diamond cubic Si (space group Fd-3m), interstitial Hf, charge +2, spin 1, about C3v symmetry, nucleus: Si with 4 Si at 2.35 to 2.52 Å and 1 Hf at 2.78 Å, 2.78 Å from the atom with the most spin, mean of 3 alike / PBEsol on HSE06 geometries (remark: the ground state is unsure) / spin-up minus spin-down electron count in the atom's Voronoi cell 0.071 electrons
corundum (Al2O3), W_{i}, charge +1, spin 1/2, about Ci symmetry, nucleus: Al with 6 O at 1.83 to 2.01 Å, 2.86 Å from the atom with the most spin, mean of 2 alike / r2SCAN on HSE06 geometries / spin-up minus spin-down electron count in the atom's Voronoi cell 0.004 electrons
beta-Si3N4 (space group P63/m), interstitial H next to interstitial O, charge 0, spin 1/2, about C1 symmetry, nucleus: Si with 4 N at 1.73 to 1.74 Å, 2.96 Å from the atom with the most spin / DD-PBE0 on HSE06 geometries (remark: this charge is never the stable one) / spin-up minus spin-down electron count in the atom's Voronoi cell -0.001 electrons
4H-SiC (space group P63mc), C on Si's site next to interstitial H, 4H polytype, charge 0, spin 1/2, on the hexagonal site of Si, about Cs symmetry, nucleus: C with 1 C at 1.57 Å and 3 Si at 1.91 to 2.00 Å, 1.57 Å from the atom with the most spin / r2SCAN on HSE06 geometries / spin-up minus spin-down electron count in the atom's Voronoi cell -0.004 electrons
zinc blende Si0.5Ge0.5 (space group F-43m), H_{i}, an ordered alloy, charge 0, spin 1/2, about C3v symmetry, nucleus: Ge with 4 Si at 2.41 to 2.75 Å, with the most spin / DD-PBE0 on HSE06 geometries (remark: this charge is never the stable one; probably depends on the cell's size; sensitive to the k-mesh) / spin-up minus spin-down electron count in the atom's Voronoi cell 0.126 electrons
α-quartz SiO2 (space group P3221), B_{Si}, charge 0, spin 1/2, about C1 symmetry, nucleus: Si with 4 O at 1.61 to 1.62 Å, 3.54 Å from the atom with the most spin / HSE06 / spin-up minus spin-down electron count in the atom's Voronoi cell 0.000 electrons
ordered Hf0.5Zr0.5O2 (space group Pc), V_{O}-H_{i}, polar orthorhombic phase, Hf and Zr in alternate (001) planes, charge -2, spin 1/2, on the O site with 1 Hf and 2 Zr at a mean 2.11 Å, about C1 symmetry, nucleus: Hf with 1 H at 2.02 Å and 6 O at 2.03 to 2.19 Å, 3.7 Å from the atom with the most spin / r2SCAN on HSE06 geometries / spin-up minus spin-down electron count in the atom's Voronoi cell 0.016 electrons
beta-Ga2O3, Cu_{Ga}, charge -1, spin 1/2, on the Ga site with 6 O at a mean 2.00 Å, about C1 symmetry, nucleus: Cu with 6 O at 1.95 to 2.25 Å, part of the defect and with the most spin / DD-PBE0 on HSE06 geometries / spin-up minus spin-down electron count in the atom's Voronoi cell 0.805 electrons
gallium nitride (GaN), Si_{N}, charge 0, spin 1/2, about C1 symmetry, nucleus: Si with 4 Ga at 2.22 to 2.31 Å, part of the defect and with the most spin / DD-PBE0 on HSE06 geometries / spin-up minus spin-down electron count in the atom's Voronoi cell 0.397 electrons
Si2N2O (space group Cmc21), V_{O}-V_{O}, charge +1, spin 1/2, about Cs symmetry, nucleus: Si with 3 N at 1.69 to 1.70 Å, with the most spin, mean of 2 alike / r2SCAN on HSE06 geometries (remark: this charge is never the stable one) / spin-up minus spin-down electron count in the atom's Voronoi cell 0.293 electrons
monoclinic HfO2 (space group P21/c), Al on Hf's site next to a vacancy of O, charge +2, spin 1/2, on the O site with 3 Hf at a mean 2.08 Å, about C1 symmetry, nucleus: Hf with 6 O at 2.02 to 2.18 Å, 2.13 Å from the atom with the most spin / DD-PBE0 on HSE06 geometries / spin-up minus spin-down electron count in the atom's Voronoi cell -0.014 electrons
rutile TiO2, Cu_{Ti}, charge -2, spin 1/2, about C2h symmetry, nucleus: Cu with 6 O at 1.97 to 2.10 Å, part of the defect and with the most spin / HSE06 / spin-up minus spin-down electron count in the atom's Voronoi cell 0.778 electrons / s-projected spin magnetization within the atom's PAW sphere 0.009 electrons / net p-electron spin within the atom's projector augmented-wave sphere -0.002 electrons / N_d↑ − N_d↓ in the atom's PAW sphere 0.778 electrons
rutile SnO2 (space group P42/mnm), Mg on Sn's site, charge -1, spin 1/2, about Cs symmetry, nucleus: Sn with 6 O at 2.02 to 2.09 Å, 4.78 Å from the atom with the most spin, mean of 2 alike / r2SCAN on HSE06 geometries / spin-up minus spin-down electron count in the atom's Voronoi cell 0.000 electrons
gallium arsenide (GaAs), H_{i}, charge 0, spin 1/2, about C3v symmetry, nucleus: Ga with 1 H at 1.68 Å and 3 As at 2.43 Å, 3.39 Å from the atom with the most spin / HSE06 (remark: this charge is never the stable one) / spin-up minus spin-down electron count in the atom's Voronoi cell 0.138 electrons / s-projected spin magnetization within the atom's PAW sphere 0.066 electrons / net p-electron spin within the atom's projector augmented-wave sphere 0.151 electrons / N_d↑ − N_d↓ in the atom's PAW sphere 0.004 electrons
zircon-type ZrSiO4, V_{Si}, charge -3, spin 1/2, about Cs symmetry, nucleus: Zr with 8 O at 1.91 to 2.37 Å, 4.52 Å from the atom with the most spin / r2SCAN on HSE06 geometries (remark: this charge is never the stable one) / spin-up minus spin-down electron count in the atom's Voronoi cell 0.002 electrons